{"formula": "ordered Ga₀.₆Al₀.₄P₀.₈As₀.₂", "sg": "Imm2", "case": "neutral Ga-site vacancy (next to 2 As and 2 P), 30-atom cell", "xc": "DFT (PBE)", "remark": "doubtful", "net spin moment of the cell [μB]": 0.443, "largest spin moment on one atom [μB]": 0.059}